Within DFT-r2SCAN, Ba4PdAg3 (Pmm2, orthorhombic) is found to have a R at λ = 450 nm of 42 %, a R at λ = 550 nm of 47 %, a R at λ = 633 nm of 48 % and a R at λ = 650 nm of 49 %.

Ba2PrPaO6 (P21/c) was studied in DFT-r2SCAN, where its VB1–VB2 splitting equals 0.00 eV.